DFT results

wurtzite CuCl [P63mc]; RPBE; formation energy -0.4 eV/atom [experimental value: CuCl (zincblende, F-43m): formation enthalpy = -134.7 kJ/mol (298 K)]
ZrTe₂O₈ [P3̄m1]; PBE+D3(BJ); volumetric mass density 4.156 g/cm3; mean distance to the closest neighbouring atom 1.846 Å; a 5.805 Å; c-axis length 6.495 Å; mean separation ⟨d⟩ between tellurium and its 4 closest neighbors 1.829 Å
GeS₂-II, (110) facet, 7.9-Å-thick slab; DFT (PBEsol); valence band maximum below the vacuum level 6.6 eV
PdCuSi₂Ge₂ [R3m], Ga-for-Si substitution (GaSi) (10-fold site), on 1 of 8 sublattice sites; DFT (PBE); energy of substitution -0.6 eV
tetragonal Sr₂NiWO₆; DFT (PBEsol) (remark: not the ground state); total magnetic moment per atom 0.2 μ_B/atom
BeAlB [F-43m], (110) surface, 7.0 Å film; DFT (PBEsol); surface energy 1.9 J/m2
ZnGeAs₂ [R3m], (112̄0) facet, 8.0-Å-thick slab; DFT (PBEsol); surface energy 0.6 J/m2
2H-SiC, at a (0001) biaxial strain of -0.75%; DFT (PBEsol); calculated largest spacing between adjacent energy levels near the Fermi level 2.032 eV; calculated HOMO-LUMO gap 2.032 eV [experimental value: unstrained SiC (2H, P63mc): band gap = 3.3 eV (indirect)]